Computed values

Compound	Symmetry	System	Functional	Remark	Result
MoCl$_{5}$ adsorbed on (112)-oriented, Si-terminated tetragonal MoSi$_{2}$ after prior adsorption of 7.3 H atoms/nm²	-	surface cell area 1.24 nm²	optB88-vdW//rev-vdW-DF2	the same calculation in rev-vdW-DF2 missed its lab check on clean surfaces; the layer rearranges into a higher form than its reference, and a lower one may exist; it may split as it lands	adsorption energy (negative if bound) -2.36 eV
SiH$_{2}$Br$_{2}$* → SiHBr$_{2}$* + H* on C49 TiSi$_{2}$(021) (Si-terminated, a < c < b setting)	-	-	rev-vdW-DF2	this method missed its lab check; DFT didn't follow the whole path	activation barrier from the adsorbed reactant 0.15 eV; energy of the transition state relative to the gas-phase reactant -0.25 eV
SiH2Cl2 adsorbed on Rh(211)	-	-	rev-vdW-DF2	this method missed its lab check	adsorption energy (negative if bound) -0.89 eV; formation energy (against HCl(g), SiH4(g) and H2(g)) -2.48 eV
bare alpha-Al$_{2}$O$_{3}$ (0001)	-	I atom (bonded to Hf) of intact adsorbed HfI4, θ = 0.73 nm⁻²	r²SCAN on r²SCAN+rVV10 geometries	at best metastable, as a reacted form is lower	Bader charge of I (ground state) -0.56 e; Bader charge of I (with the core hole, counting its charge) 0.07 e; adsorbate's gain of Bader electrons with the core hole (which overstates the charge transfer) 0.18
an isolated pair of neutral Mg and Xe atoms	-	lowest electronic state found, relative to the separate atoms	scalar-relativistic Hartree-Fock	not checked against measurements	interaction energy (0.5 Å apart) 1244.3 eV; interaction energy (0.6 Å apart) 743.5 eV; interaction energy (0.7 Å apart) 464.0 eV; interaction energy (0.8 Å apart) 289.7 eV; interaction energy (0.9 Å apart) 185.7 eV; interaction energy (1 Å apart) 124.1 eV
OH-covered Cu$_{2}$O(100) (5.6 bridging OH per nm²), a model for native Cu oxide	-	inhibitor layer of (dimethylamino)trimethylsilane (bound by SiMe3(NMe2) + H* → SiC3H9* + C2H7N), 1.43 nm² supercell	rev-vdW-DF2//r²SCAN+rVV10	r2SCAN+rVV10 missed its lab check on layers' densities and losses	saturation coverage (until sites run out or further molecules gain over 0.5 eV less than the first) 2.8 molecules per nm²
dissociative electron attachment to gas-phase H$_{3}$PO$_{3}$ yielding H⁻ and HOPHO$_{2}$	-	parent molecule: phosphonic acid	CCSD(T)//ωB97X-D3(BJ)	not checked against measurements	thermochemical threshold energy at 0 K 4.24 eV
hydroxyl-terminated wurtzite ZnO(0001) with bridging OH at a surface density of 5.6 nm⁻²	-	In atom (in CH4InO; bonded to O and C, and to 2 O of the surface) of the adsorbed product of the step O-InMe2* + H2O → O-InMe(OH)* + CH4 (earlier: InMe3 binds at O-H and loses Me as CH4), θ = 0.92 nm⁻²	r²SCAN ΔSCF on r²SCAN+rVV10 geometries	its lab check passed, but had no case like this; the slab has an unscreened polarization field; the slab's own field lowers the top's lines by roughly 0.2 eV against the substrate's; its calibration, in a metal, may not carry over; the product may have lower forms	core-level In 3d5/2 binding energy (from the vacuum level of the adsorbate-free surface, calibrated to one measured line) 447.83 eV
Mo(NH$_{2}$)(CO)_ads → Mo(CO)_ads + NH$_{2}$_ads on Mo$_{2}$N(001) (β phase, Mo/N surface termination)	-	-	RPBE//rev-vdW-DF2	-	activation barrier from the adsorbed reactant 1.11 eV
gas-phase dissociative electron attachment e⁻ + Rh(iPr-amd)(CO)2 → Rh(iPr-amd)(CO)⁻ + CO	-	iPr-amd: N,N'-diisopropylacetamidinato	r²SCAN-D4//ωB97X-D3(BJ)	not checked against measurements	thermochemical threshold energy at 0 K 1.19 eV
gallium phosphide (GaP)	F$\bar{4}$3m	Si_P at the ISF on the (111) plane, net charge -1 e	r²SCAN (VASP)	-	Bader charge of Si (on the site nearest the fault plane) -0.1 e; shortest Si-Ga distance (on the site nearest the fault plane) 2.354 Å; displacement of Si off its site (on the site nearest the fault plane) 0.00 Å; Bader charge of Si (far from the fault) -0.1 e; shortest Si-Ga distance (far from the fault) 2.350 Å; displacement of Si off its site (far from the fault) 0.00 Å
(La_Hf, V_O) defect pair at the 180° domain wall parallel to (100) in the polar orthorhombic Pca2₁ phase of HfO$_{2}$	-	no sign change of the tetragonal order parameter at the wall, polar sheets in register, charge +1 defect at (x, y, z) = (0.5, 0, 0.5) and (0.25, -0.25, 0.25) of the nonpolar parent cell, 3-fold O site, one such defect every 51 Å² of wall	LDA on r²SCAN+rVV10 geometries	not checked against measurements; the defect changes its form as the wall passes; a layer can be half reversed, so the wall's places are only nominal; the wall slides freely from some places; the fixed cell favours places midway through a step; uncorrected for its images' field, which can attract the wall	binding energy to the wall (positive if they attract) 0.340 eV